Calculated properties

Compound  Space group  Case  Theory  Remark  Result
isolated neutral Ar–I atom pair  -  lowest electronic state found, relative to the separate atoms  scalar-relativistic LDA  not checked against measurements  interaction energy at a separation of 0.6 Å 989.9 eV; interaction energy at a separation of 0.7 Å 595.1 eV; interaction energy at a separation of 0.8 Å 380.6 eV; interaction energy at a separation of 0.9 Å 255.2 eV; interaction energy at a separation of 1 Å 175.2 eV; interaction energy at a separation of 1.1 Å 121.5 eV
anatase TiO2  I41/amd  Cr on Ti's site, in its lowest form at each charge  HSE06  not checked against measurements  relaxation volume in charge state -1 with the Fermi level at the valence band maximum -0.3 Å³; defect relaxation volume in charge state -1 at E_F = E_CBM -0.1 Å³
gallium zinc oxide (amorphous, 1 Ga per 5 Zn)  -  Zn atom (bonded to 4 O; 3.52 Å from the defect) at an O vacancy holding one H (charge +1; as H on metal; the missing O was bonded to 4 Zn; nearest metals Zn at 1.8 Å, Zn at 1.9 Å, Zn at 1.9 Å, Zn at 2.7 Å and Ga at 3.8 Å)  r2SCAN  not checked against measurements; a learned potential made the glass; without the cell's charged background, about 0.2 eV higher per unit of positive charge; with the core hole its sign may differ  initial-state ΔBE(Zn 1s) vs. the Zn mean in the defect-free film -0.03 eV; Zn 1s binding energy shift without final-state effects, relative to the same atom in the absence of the defect 0.07 eV
Rh (metallic rhodium)  Fm3̄m  self-supporting film (orientation (100), thickness 1.71 nm), 9 atomic layers, 300 K, current along [011]  RPBE on rescaled r2SCAN geometries  not checked against measurements  width-normalized ballistic conductance at ΔE_F = -0.2 eV 39.7 G₀/nm; width-normalized ballistic conductance at ΔE_F = -0.1 eV 37.7 G₀/nm; width-normalized ballistic conductance at ΔE_F = +0.1 eV 40.6 G₀/nm; width-normalized ballistic conductance at ΔE_F = +0.2 eV 39.7 G₀/nm
Ni(PF₃)₄(ads) → Ni(PF₃)₃(ads) + PF₃(ads) on mixed-terminated (Ni/Si) NiSi(111)  -  -  rev-vdW-DF2  -  nickel-phosphorus distance in the activated complex (bond being broken) 2.29 angstrom; magnitude of the imaginary vibrational wavenumber at the saddle point, slab kept rigid 39 cm^-1; Bader charge on the adsorbate in the transition state (net) -0.22 e; ZPE correction to E_a,fwd -0.03 eV
otherwise H-terminated Si(110)  -  reaction SiCl4(g) → SiCl3* + Cl* (dissociative adsorption) at two top atoms that surface each other across a trough (bare Si and bare Si), 1.25 nm² cell  transition-state theory on rev-vdW-DF2//r2SCAN+rVV10  r2SCAN+rVV10 missed its lab check on barriers  common logarithm of the barrier-crossing frequency per free site, in s⁻¹, from the gas at 1 Torr and 400 °C 0.9; common logarithm of the barrier-crossing frequency per free site, in s⁻¹, from the gas at 1 Torr and 600 °C 1.2; common logarithm of the barrier-crossing frequency per free site, in s⁻¹, from the gas at 1 Torr and 800 °C 1.5; common logarithm of the barrier-crossing frequency per free site, in s⁻¹, from the gas at 1 Torr and 1000 °C 1.7; lg(k/s⁻¹), adsorbed state → TS, at 400 °C 9.6; lg(k/s⁻¹), adsorbed state → TS, at 600 °C 10.3
Zn-doped Σ9 (221)[11̄0] symmetric tilt grain boundary in fcc Cu  -  1.3 solute atoms per nm²  PBEsol  the same calculation in r2SCAN missed its lab check  strongest-binding-site segregation energy, relative to the most stable site in bulk Cu (negative if bound) -0.06 eV
non-crystalline Si₃N₄ with 4.3 surface NH₂ and 4.3 surface NH per square nanometer  -  reaction N-H* + HfCl4 → N-HfCl3* + HCl at a full inhibitor layer of 2,2,6,6-tetramethyl-3,5-heptanedione (enol) (bound by Hthd + NH2* → C11H19O2* + NH3; 1.7 per nm²), less one molecule per cell,, 1.16 nm² cell, gas at 10 Pa  transition-state theory on rev-vdW-DF2//r2SCAN+rVV10  not checked against measurements; its edge-sharing tetrahedra may be unusually reactive; one patch of a glass that a learned potential made; the reference layer relaxed to a lower form; the slab has a lower form; with estimated vibrations  activation energy of the reaction from the adsorbed state, from the local Arrhenius slope at 250 °C 1.16 eV; decadic logarithm of the rate coefficient in s⁻¹ for reaction out of the adsorbed state at 250 °C 1.9; log10 of the back-reaction rate constant in s⁻¹ at 250 °C 10.0; activation energy from the local Arrhenius slope for gaseous product desorption at 250 °C 0.35 eV; log10(k_des/s⁻¹) of the gaseous product at 250 °C 12.4; log10 of the reactive uptake coefficient at 250 °C -0.3
α-cristobalite SiO2(101) with 4.9 single silanols per nm²  -  reaction O-H* + SiMe2(NMe2)2 → O-SiMe2(NMe2)* + HNMe2 (first ligand exchange), 1.63 nm² cell  r2SCAN+rVV10  not checked against measurements  E_ads before reaction (negative = bound) -1.00 eV; overall reaction energy, from separated reactants to separated products -0.97 eV; overall reaction energy at the best site found, separated reactants to separated products -1.34 eV
the reaction Sc(CH3CH(CH2)CH3)Br2* + H* → ScBr2* + CH3CH(CH3)CH3* on Al/Sc-terminated Al3Sc(111)  -  -  harmonic transition-state theory on rev-vdW-DF2  this method missed its lab check on barriers; the saddle is only one stage's, and another may be higher; DFT didn't follow the whole path  common logarithm of the rate constant of the forward reaction in s⁻¹ per site, at 200 °C and unit coverages 5.4; common logarithm of the rate constant of the forward reaction in s⁻¹ per site, at 300 °C and unit coverages 6.7; common logarithm of the rate constant of the forward reaction in s⁻¹ per site, at 400 °C and unit coverages 7.7; log10 of the reverse rate constant in s⁻¹ at 300 °C, per site at unit coverages 6.9
an isolated pair of neutral Os and Au atoms  -  lowest electronic state found, head-on collision, by centre-of-mass energy  scalar-relativistic Hartree-Fock  not checked against measurements; lacks spin-orbit coupling, which matters here  turning-point distance for a collision energy of 1 eV 2.172 angstrom; turning-point distance for a collision energy of 3 eV 2.028 angstrom; turning-point distance for a collision energy of 10 eV 1.802 angstrom; turning-point distance for a collision energy of 30 eV 1.550 angstrom; turning-point distance for a collision energy of 100 eV 1.258 angstrom
α-aluminium oxide  R3̄c  B interstitial  DD-RSH-CAM  a lower state may be missing; the host's gap may be too wide; this method missed its lab check  transition level (3+/+) above E_v 6.48 eV; transition level (3+/+) below E_c 3.50 eV
the aqueous reaction HCl + Y(OH)2(OYF(OH)(H2O))(H2O) → YFCl(OH)(H2O) + Y(OH)3(H2O)  -  undissociated molecules at 1 mol/L in pure water, no explicit solvent  ωB97M-V/SMD//B3LYP-D4  checked against only a few measurements  reaction free energy at 25 °C -37.7 kJ/mol; electronic energy change of the reaction -28.4 kJ/mol
gas-phase reaction Rh(tfac)3 + H2 → RhH(tfac)2 + Htfac  -  tfac: trifluoroacetylacetonato  ωB97M(2)//PBE0-D3(BJ)  not checked against measurements  ΔH_298K for the reaction 83.3 kJ/mol
adsorbate-free Mo (110) facet  -  C atom (in C4H10Al; bonded to 3 H and C; 3.9 Å above the adsorbate-free surface's top heavy atom) of reacted AlEt3 (split into C4H10Al (on Mo) and C2H5 (on Mo)), coverage 0.89 per nm²  r2SCAN ΔSCF on r2SCAN+rVV10 geometries  not checked against measurements; other products may be lower  core-level C 1s binding-energy shift (relative to C bonded to 3 H and C in gaseous AlEt3, after adding the adsorbate-free surface's work function) -1.24 eV; initial-state part of the C 1s shift (relative to C bonded to 3 H and C in gaseous AlEt3, after adding the adsorbate-free surface's work function) 0.63 eV; final-state (screening) part of the C 1s shift (relative to C bonded to 3 H and C in gaseous AlEt3, after adding the adsorbate-free surface's work function) -1.87 eV
hydrolytic cleavage of the Si-O bond in aqueous Si(CH₃)(OH)₂-OSiH₃ (a cluster representing a low-k OSG dielectric)  -  3 further explicit waters, in pure water, associative path  ωB97M-V/C-PCM//B3LYP-D4  this method missed its lab check  ΔG of the reactant complex vs. separated reactants (25 °C) 11.5 kJ/mol; free energy ΔG of the reaction intermediate referenced to infinitely separated reactants (adduct, 25 °C) 113.4 kJ/mol; Gibbs free energy change from the separated reactants to the product complex at 25 °C 26.9 kJ/mol
reaction cyclo[CCH2CHCHCHCHCHCH]* → CH2CCHCHCHCHCHCH* on Al-terminated θ-CuAl2(001)  -  -  RPBE//rev-vdW-DF2  -  intrinsic activation energy of the surface step, from the adsorbed reactant 1.23 eV
interstitial Cl in a non-crystalline In-Ga-Zn mixed oxide (In:Ga:Zn = 1:3:6 by moles of metal)  -  at a site where it rests at charge -1 as a chloride ion, with Cl bonded to Zn at 2.36 Å, Zn at 2.51 Å, Fermi level at the conduction band minimum, against ½Cl2  HSE06 (relaxed in HSE06)  a learned potential made the glass; not checked against measurements; one site in one model  formation energy in charge state -1 -1.49 eV
pre-reaction complex of the gas-phase ligand exchange MoOCl₃ + AlH(CH₃)₂ → MoH(O)Cl₂ + Al(CH₃)₂Cl  -  doublet  r2SCAN-D4//ωB97X-D3(BJ)  not checked against measurements  H_rel (298 K, separated reactants as zero) -137.8 kJ/mol
AlAs (aluminium arsenide)  F4̄3m  1/6[112̄](111) slip, in the glide set, under 2% tensile biaxial strain in the plane  LDA on r2SCAN geometries  not checked against measurements  γ_us (normal relaxation only) 1238 mJ/m²; γ-surface energy at the full slip vector, atoms relaxed only perpendicular to the slip plane 29.5 mJ/m²
gas-phase ion-pair formation e⁻ + MoCp2F → MoCpF⁺ + Cp⁻ + e⁻  -  -  r2SCAN-D4//ωB97X-D3(BJ)  not checked against measurements  E_th (thermochemical, 0 K) 8.14 eV
hexagonal lanthanum(III) oxide  P3̄m1  pair made of N incorporated on the O sublattice and N incorporated on the O sublattice, in its lowest form at each charge  r2SCAN  the pair may not be bound; not checked against measurements  relaxation volume in charge state -2 with the Fermi level at the valence band maximum 6.8 Å³; defect relaxation volume in charge state -2 at E_F = E_CBM 6.2 Å³; strain derivative of the defect formation energy, dE_f/dε, for biaxial tension in the (001) plane, q = -2, E_F at the VBM -190 meV/%; minimum ∂E_form/∂ε over orientations, uniaxial tension along [100] with lateral relaxation, charge state -2, Fermi level at E_v -39 meV/%; maximum strain derivative of the defect formation energy over orientations, uniaxial tension along [100], charge state -2, Fermi level at the VBM -35 meV/%
the reaction HCHO* → CH2* + O* on Si-terminated NbSi2(10-12)  -  -  harmonic transition-state theory on r2SCAN+rVV10//rev-vdW-DF2  the same calculation in rev-vdW-DF2 missed its lab check on barriers; the surface itself rearranges  log10(k_f/s⁻¹) at 200 °C 4.1; log10(k_f/s⁻¹) at 300 °C 5.7; log10(k_f/s⁻¹) at 400 °C 6.9; log10 of the reverse rate constant in s⁻¹ at 300 °C, per site at unit coverages -8.5; log10 of the reactive sticking coefficient at 300 °C 0.0
dissociative electron attachment to gas-phase MnI(CO) yielding Mn(CO)⁻ + I  -  -  PBE0-D3(BJ)//ωB97X-D3(BJ)  not checked against measurements  E_th (thermochemical, 0 K) 2.71 eV